Calculated properties

crystal & system & method & remark & O-C bond length in the transition state (breaking bond) [angstrom] & imaginary frequency of the transition state (magnitude, rigid slab) [cm⁻¹] & total net Bader charge of the adsorbed species in the TS geometry [e] & ZPE correction to the forward barrier [eV] \\
\hline
bond-breaking step HCOOH* → CHOH* + oxygen adatom on ruthenium (10$\bar{1}$5) with a preadsorbed CO density of 8.9 nm⁻² & simulation cell of 1.35 nm² in the surface plane & rev-vdW-DF2 & the barrier may be too high, as the path starts above the reactants' lowest state; the layer rearranges into a higher form than its reference, and a lower one may exist; the search may have missed a lower arrangement of the layer & 1.82 & 285 & -0.48 & -0.07 \\